Cd1 Cs1 Li1 O2 (C2/m) by r²SCAN => ΔHf -1.47 eV/atom
Au1 B1 Hg2 S2 Se2 (Pmn2_1) by PBEsol+D3(BJ) (remark: doubtful: it includes the strain energy of another functional's geometry) => ΔHf -0.14 eV/atom
rubidium tetrachlorocadmate (I4/mmm) by rSCAN (remark: doubtful: it includes the strain energy of another functional's geometry) => ΔHf -1.88 eV/atom
Hf1 O1 Sc2 (P6_3/mmc) by r²SCAN => ΔHf -1.60 eV/atom